Calculated properties

Task: estimate the r²SCAN+rVV10 result for the reaction O-[C5H13O2Si]* + MoCl5 → O-MoCl4* + [C5H13O2Si]Cl at a full inhibitor layer of trimethoxy(propyl)silane (bound by Si(nPr)(OMe)3 + H* → SiC5H13O2* + CH4O; 2.0 per nm²) on amorphous TiO2 with 4.1 OH per nm² (1.46 nm² cell) (remark: not checked against measurements; one patch of a glass that a learned potential made).
Answer: energy of the adsorbed products relative to the separated reactants -1.19 eV and overall reaction energy, separated reactants to separated products -0.52 eV

Task: estimate the r²SCAN+rVV10//rev-vdW-DF2 result for the dissociation of adsorbed AlH(CH3)2 into adsorbed Al(CH3)2 and H on Al/Sc-terminated Al3Sc(111) with 16.4 preadsorbed Al atoms per nm² (surface cell area 1.16 nm²) (remark: this method puts whole depositions too far uphill; the surface itself rearranges; the layer rearranges into a lower form than its reference; an adsorbed state may be short-lived).
Answer: reaction energy for separately adsorbed reactants and products 0.34 eV

Task: estimate the r²SCAN+rVV10 result for the reaction Ru(chd)(CO)3 → Ru(chd)(CO)2* + CO (Ru(chd)(CO)3 = tricarbonyl(1,3-cyclohexadiene)ruthenium) on amorphous SiO2 film surface with an areal OH density of 4.1/nm² (1.45 nm² supercell) (remark: not checked against measurements; one patch of a glass that a learned potential made; the slab has a lower form).
Answer: energy of the adsorbed products relative to the separated reactants 0.77 eV, overall reaction energy, separated reactants to separated products 0.91 eV and product desorption energy 0.13 eV

Task: estimate the r²SCAN+rVV10//rev-vdW-DF2 result for the reaction Ir(Me-amd)(CO)2* + O* → Ir(Me-amd)(CO)* + CO2* on Ir(111) (Me-amd: N,N'-dimethylacetamidinate) (remark: this method puts whole depositions too far uphill).
Answer: reaction energy for separately adsorbed reactants and products 0.47 eV